{"formula": "cubic silicon carbide (SiC)", "sg": "F-43m", "case": "C recoil, bonded to 4 Si, 184-atom cell at 0 K, kicked about 3° off [111], 68° from pointing at a bonded neighbour, on a line that passes 1.6 Å from the Si atom 3.2 Å ahead, one trajectory after a recoil of 20.6 eV", "xc": "r2SCAN molecular dynamics", "instantaneous KE of the primary recoil (t = 272.25 fs) [eV]": 0.48}
{"formula": "gaseous CoF(CO)2⁻", "case": "doublet, anion of: dicarbonylfluorocobalt", "xc": "ωB97X-D3(BJ)", "cobalt–fluorine distance [Å]": 1.843, "central atom–ligand distance d(Co–C) [Å]": 1.762, "C-Co-C bond angle [°]": 95, "∠C–Co–F [°]": 133}
{"formula": "SiO2(0001) (α-quartz, initially bare, Si-O-Si terminated) after O → 2 Cl substitution at 1.4 sites/nm²", "case": "reaction O(surface) + Cl2(g) → 2 Cl(surface) + 1/2 O2(g), 1.44 nm² cell", "xc": "rev-vdW-DF2//r2SCAN+rVV10", "remark": "not checked against measurements; a rebuilt layer, which a real surface needn't reach", "ΔEr averaged over coverage from 0 to this value [eV]": 0.84}
{"formula": "cubic rhodium aluminide (RhAl)", "sg": "Pm-3m", "case": "cleavage fracture on (100) planes, cut between atomic planes 1.49 Å apart, with Al outermost on one side and Rh on the other", "xc": "r2SCAN+rVV10 on r2SCAN geometries", "remark": "not checked against measurements; r2SCAN probably overstates the clean faces' magnetism", "relaxed cleavage energy (sum over both faces, 1×1 cell) [J/m2]": 6.54, "unrelaxed cleavage energy (total for both faces) [J/m2]": 6.91, "ideal cleavage strength (rigid separation, estimated at the opening where the r2SCAN stress peaks) [GPa]": 35.5}
{"formula": "m-hafnia", "case": "W–vacancy complex (W(Hf)–V(Hf)), in its lowest form at each charge", "xc": "DFT (r2SCAN)", "remark": "not checked against measurements", "relaxation volume ΔV_rel of the -3 charge state, Fermi energy at the valence band edge [Å^3]": 3.4, "relaxation volume (charge state -3, electron reservoir at the CBM) [Å^3]": 0.8}
{"formula": "one Ti atom on free-standing pristine monolayer 1H-MoS2, at 6% biaxial tension", "xc": "rev-vdW-DF2 on r2SCAN+rVV10 geometries", "remark": "the same calculation in r2SCAN+rVV10 missed its lab check", "depth of the deepest binding site below the free-atom energy (positive if bound) [eV]": 4.60}
{"formula": "Ti(CH3)Cl3 + Si2H6 → TiH(CH3)Cl2 + SiH3SiH2Cl TS (ligand exchange, gas phase)", "case": "singlet path", "xc": "ωB97X-D3(BJ)", "forming Si–Cl bond length [Å]": 2.36, "Mayer bond order of the incipient Si···Cl bond": 0.59}
{"formula": "the reaction Ta(N(CH3)2)2* + H* → Ta(N(CH3)2)* + HN(CH3)2* on N-terminated ε-TaN(10-11)", "xc": "optB88-vdW//rev-vdW-DF2", "remark": "this method puts whole depositions too far uphill", "ΔE_rxn (species adsorbed separately) [eV]": 1.03}
{"formula": "monoclinic HZO (HfZrO4)", "sg": "Pc", "case": "vacancy on the Zr sublattice, net spin 1 μB at charge -1 and 0 μB at charge -2", "xc": "HISS", "remark": "such barriers missed their lab check, and real ones can be far lower", "classical activation energy for electron capture at charge -1, from the CC diagram [eV]": 1.00, "Marcus electron-capture barrier, q = -1 [eV]": 0.88}
{"formula": "amorphous SiOCN containing 11 atomic percent hydrogen (modeled as Si40O40N18C10H14)", "case": "reaction Si-N + HCl → Si-Cl + H-N of one molecule with one Si-N bond, at one 1.75 Å bond picked for a low product, with the attacked Si bonded to 2 O and 2 N, and the leaving N to 3 Si at angles of 125° and 126° to the bond", "xc": "PBE0-D3(BJ) on r2SCAN+rVV10 geometries", "remark": "the same calculation in r2SCAN+rVV10 missed its lab check on reaction energies; the glass is a bond-switching model", "overall reaction energy from the free gas molecule and guest-free glass to the product (negative if downhill) [eV]": -1.12}
{"formula": "H_O in low-density a-InGaZnO4 (5.53 g/cm³)", "case": "charge -1, with H bonded to Ga at 1.55 Å, and 2.60 Å from the nearest O", "xc": "DFT (r2SCAN)", "remark": "a learned potential made the glass; this method's wavenumbers just missed their lab check", "largest harmonic wavenumber of the hydrogen vibrations [cm⁻¹]": 1940, "net Bader charge of H [e]": -0.39}
{"formula": "F atom loss from gaseous ScF2 to form ScF", "xc": "ωB97M-V//ωB97X-D3(BJ)", "remark": "not checked against measurements; spin-contaminated", "BDE at 0 K [eV]": 6.37}
{"formula": "pristine Pt(111)", "case": "reaction MoCl5 → MoCl4* + Cl* at a full inhibitor layer of (dimethylamino)trimethylsilane (bound by SiMe3(NMe2) → SiC5H14N* + ½ H2; 1.8 per nm²), 1.67 nm² cell", "xc": "rev-vdW-DF2//r2SCAN+rVV10", "remark": "not checked against measurements; its electronic state is in doubt; the inhibitors move aside, over an unknown barrier", "energy change of reaction from isolated reactants to adsorbed products [eV]": -1.59}
{"formula": "cubic aluminum antimonide (AlSb)", "sg": "F-43m", "case": "N_Sb at the ISF on the (111) plane, charge 0, relative to its site in the bulk", "xc": "PBEsol on rescaled r2SCAN geometries (VASP)", "remark": "not checked against measurements", "site energy E_site in hexagonal (ABA) stacking at a distance of 0.5 Å from the central plane of the fault in the anion-face direction [eV]": -0.005, "site energy ΔE in a hexagonal (h) stacking environment, 3.1 Å from the centre of the planar defect towards the cation-terminated face [eV]": -0.001, "site energy at 4.0 Å from the fault center toward the anion face (cubic stacking) [eV]": 0.008}
{"formula": "gaseous IrF2Cl2", "case": "name: dichlorodifluoroiridium", "xc": "r2SCAN-D4//ωB97X-D3(BJ)", "remark": "not checked against measurements; a ground state's spin is unsure", "adiabatic ionisation potential (AIP) [eV]": 10.59}
{"formula": "SiMe2(NMe2)2 adsorbed on bare bixbyite In2O3(111)", "case": "coverage 0.56 per nm², intact", "xc": "RPBE-D3//r2SCAN+rVV10", "remark": "not checked against measurements", "adsorbate binding energy Eb (more negative = stronger binding) [eV]": -1.35}